Task: estimate the HSE03 result for a (101) slab of NiAu2Zn3 (slab thickness of about 9 Å, indexed in the ordered cell, Au atoms nearest the surface replaced with Pt).
Answer: calculated E_gap 0.0 eV